## Ni4Al(001) (I4/m), 7.1 Å film
r2SCAN results
surface energy γ: 2.5 J/m2

## La2FeGe4(010) (Amm2), 8.7 Å film
PBEsol results
surface energy γ: 1.3 J/m2